Simulation summary

| Formula | Symmetry | Functional | Result |
|---|---|---|---|
| C9H17NO4 | P2_1 | r²SCAN+rVV10 | volume 7.7 Å³ per atom |
| As1 Ge3 Te4 Y8 | R-3m | r²SCAN+rVV10 | colour CIELAB (L*) 67; colour CIELAB (a*) 2; colour CIELAB (b*) 4; colour CIELAB (C*) 4 |
| Cl4 Cs1 Na1 Zn1 | P2_1/m | r²SCAN+rVV10 | energy above hull 21 meV/atom; cohesive energy 3.19 eV/atom; density 3.08 g/cm³ |
| B1 Li2 N2 Rb1 | I4/mmm | DFT-r2SCAN | calculated least direct gap 4.20 eV |
| Ag1 C1 Ir1 Sr2 | P4/mmm | DFT-r2SCAN | resistivity times mean free path along worst axis 68.8 ×10⁻¹⁶ Ω m² |
| Mn1 Ni2 Zn1 | Fm-3m | DFT-r2SCAN | interband ε2 (0.5 eV) 24; interband ε2 (0.75 eV) 16; interband ε2 (1 eV) 17; interband ε2 (1.25 eV) 17; interband ε2 (1.5 eV) 16; interband ε2 (2 eV) 14 |
| CaCu6Ga12 | R-3m | DFT-r2SCAN | colour CIELAB (L*) 91; colour CIELAB (a*) 0.00; colour CIELAB (b*) 2; colour CIELAB (C*) 2 |
| Mo13 P9 Sc1 | P-6m2 | DFT-r2SCAN | states at the Fermi level 0.45 per eV per atom |
| B2 Ca1 La1 Pt8 | P6/mmm | DFT-r2SCAN | states at the Fermi level per eV per atom of its element (Ca 3d) 0.12; states at the Fermi level per eV per atom of its element (La 5d) 0.23; states at the Fermi level per eV per atom of its element (La 4f) 0.028; states at the Fermi level per eV per atom of its element (Pt 5d) 0.32; states at the Fermi level per eV per atom of its element (B 2p) 0.18 |
| Al5 Ba4 In1 Sr1 | P-6m2 | DFT-r2SCAN | resistivity times mean free path along worst axis 31.2 ×10⁻¹⁶ Ω m² |
| SbICl4 | P1 | r²SCAN+rVV10 | nearest neighbours (Sb–Cl) 2.36 Å; nearest neighbours (I–Cl) 2.40 Å |
| Ag2 F5 Pd1 | C2/c | DFT-r2SCAN | elastic constant (C46) -4.1 GPa |
| Sn5As4P | I4/mmm | DFT-r2SCAN | reflectance (450 nm) 74 %; reflectance (550 nm) 76 %; reflectance (633 nm) 71 %; reflectance (650 nm) 70 % |
| C10H11Cl4CuN3 | P-1 | r²SCAN+rVV10 | calculated least direct gap 1.32 eV |
| La4GeBiN | Cmcm | r²SCAN+rVV10 | volume 29.0 Å³ per atom |
| As1 Ge1 Ni6 | P4/mmm | DFT-r2SCAN | interband ε2 (0.5 eV) 28; interband ε2 (0.75 eV) 27; interband ε2 (1 eV) 35; interband ε2 (1.25 eV) 66; interband ε2 (1.5 eV) 62; interband ε2 (2 eV) 25 |